First-principles data

Task: estimate the r2SCAN+rVV10 result for the PtTe2/PdSe2 vdW heterojunction.
Answer: interfacial dipole -0.119 eV

Q: What does r2SCAN+SOC give for conduction electrons in orthorhombic Lu3BC3 (space group Cmcm) (remark: The undoped crystal's own electrons and holes change the coefficient by 10 μV/K or more up to 10²¹ per cm³ at 300 K, up to 10²¹ at 600 K and up to 10²¹ at 900 K, and the second set's often at heavier doping and lower temperature too. Those values hang on the overlap, and on giving electrons and holes the same relaxation time. r2SCAN can close a real gap)?
A: The Seebeck coefficient at 600 K and a carrier concentration of 1e+19 cm⁻³ is -6 μV/K and the Seebeck coefficient at 600 K and a carrier concentration of 1e+21 cm⁻³ is -8 μV/K.

Q: What does r2SCAN+rVV10 with HSE06 band edges give for Ba2BiSbO6 (10-11) grown on MgGeP2 (100) (remark: this method missed its lab check)?
A: The conduction band step from MgGeP2 to Ba2BiSbO6 is 0.06 eV.

Q: What does HSE give for a missing As atom in orthorhombic NaW2O9As (space group P2_12_12_1)?
A: The (0/+) charge transition level above the VBM is 1.09 eV, the (0/+) charge transition level below the CBM is 2.13 eV, the (-/0) charge transition level above the VBM is 1.70 eV and the (-/0) charge transition level below the CBM is 1.52 eV.

Task: estimate the r2SCAN0 result for orthorhombic TiOCl (space group Pmmn).
Answer: heat of formation -2.85 eV per atom
Measurements on it find a formation enthalpy of -2.6 eV/atom (298 K).

Task: estimate the r2SCAN+SOC result for monoclinic Co2Mn (space group C2/m).
Answer: orbital magnetic moment of manganese with spins along the b axis 0.016 μ_B and Mn orbital moment for magnetization along [1 0 −0.29] 0.017 μ_B

Q: What does r²SCAN give for monoclinic Pt2Pd2Fe3 (space group C2/m)?
A: The principal EFG component Vzz at the Pt site is 3.48 ×10²¹ V/m² and the electric field gradient asymmetry η at the platinum nucleus is 0.64.

Q: What does r²SCAN give for the 193Ir Mössbauer spectrum of Y2IrCu2 (space group C2/c)?
A: The quadrupolar splitting for Ir is 3.04 mm/s, the principal EFG component Vzz at the Ir site is 19.3 ×10²¹ V/m² and the electric field gradient asymmetry η at the iridium nucleus is 0.37.

Q: What does r²SCAN give for rhombohedral Ga4PdIr2Sr (space group R-3m)?
A: The Ir quadrupolar coupling magnitude is 34.7 MHz and the highest Ir NQR frequency is 17.4 MHz.

Task: estimate the HSE06+SOC result for p-type carriers in monoclinic MoV2O8 (space group C2/m).
Answer: largest ratio of power factor to scattering time at 300 K 19 ×10¹⁰ W/(m K² s), largest ratio of power factor to scattering time at 600 K 40 ×10¹⁰ W/(m K² s) and largest ratio of power factor to scattering time at 900 K 55 ×10¹⁰ W/(m K² s)

Task: estimate the r2SCAN+rVV10 result for triclinic IrRbH2Cl8 (space group P-1).
Answer: principal EFG component Vzz at the Ir site 22.5 ×10²¹ V/m² and electric field gradient asymmetry η at the iridium nucleus 0.25

Task: estimate the r²SCAN result for the 197Au Mössbauer spectrum of orthorhombic AuPd14Mg (space group Amm2).
Answer: quadrupolar splitting for Au 1.34 mm/s, principal EFG component Vzz at the Au site 12.5 ×10²¹ V/m² and electric field gradient asymmetry η at the gold nucleus 0.24

Task: estimate the r²SCAN result for La2Ir2Al3 (space group C2/m).
Answer: Ir quadrupolar coupling magnitude 493 MHz and highest Ir NQR frequency 253 MHz

Q: What does r²SCAN give for monoclinic CoMg2Y2 (space group C2/c)?
A: The Curie-Weiss temperature θCW is -41 K.

Task: estimate the r²SCAN result for orthorhombic CoV5 (space group Cmmm).
Answer: avg. spin mag. moment per Co (own + induced) 0.71 μ_B

Q: What does r²SCAN give for the 197Au Mössbauer spectrum of La2Au6In (space group P-3m1)?
A: The quadrupolar splitting for Au is -0.84 mm/s, the principal EFG component Vzz at the Au site is -7.88 ×10²¹ V/m² and the electric field gradient asymmetry η at the gold nucleus is 0.10.

Q: What does r²SCAN give for tetragonal AlInAu2Pd2Ti2 (space group P-4m2)?
A: The principal EFG component Vzz at the Au site is 3.40 ×10²¹ V/m² and the electric field gradient asymmetry η at the gold nucleus is 0.21.

Task: estimate the r2SCAN+SOC result for tetragonal Al2CoTi (space group P4/mmm).
Answer: local orbital moment on Co for spin quantisation along the a axis 0.035 μ_B and orbital magnetic moment of cobalt with spins along c 0.031 μ_B

Q: What does r2SCAN with HSE06 band edges give for substitutional Cr on the La site in orthorhombic La4SiO8 (space group Pnma) (4c site (0.01, 0.25, 0.01), most favorable growth conditions for this defect)?
A: The defect formation energy at the valence band maximum (q = +2) is -1.41 eV and the defect formation energy at the valence band maximum (q = +1) is 0.46 eV.

Task: estimate the r²SCAN result for tetragonal Pt4Pd5Ge4 (space group I4/m).
Answer: principal EFG component Vzz at the Pt site 6.87 ×10²¹ V/m² and electric field gradient asymmetry η at the platinum nucleus 0.83

Task: estimate the PBE0 result for an aluminum–oxygen divacancy in rhombohedral AlLaO3 (remark: the host may rearrange around v_Al–v_O(+1); a level of v_Al–v_O may be missing).
Answer: (-/+) charge transition level above the VBM 1.43 eV

Task: estimate the r2SCAN with HSE06 band edges result for substitutional Mn on the Sn site in tetragonal SnCd2SiP4 (space group I-4) (in the growth environment that most promotes this defect) (remark: further charges may be stable).
Answer: defect formation energy at the valence band maximum (q = +1) 1.08 eV and defect formation energy at the valence band maximum (q = 0) 1.40 eV

Q: What does r2SCAN+rVV10 give for orthorhombic SnHgSe (space group Cmme)?
A: The principal EFG component Vzz at the Hg site is 17.2 ×10²¹ V/m², the electric field gradient asymmetry η at the mercury nucleus is 0.44, the Hg quadrupolar coupling magnitude is 161 MHz and the highest Hg NQR frequency is 83.2 MHz.

Task: estimate the r²SCAN result for the 193Ir Mössbauer spectrum of orthorhombic Al2Pd2Ir (space group Cmmm).
Answer: quadrupolar splitting for Ir 1.33 mm/s, principal EFG component Vzz at the Ir site 8.56 ×10²¹ V/m² and electric field gradient asymmetry η at the iridium nucleus 0.17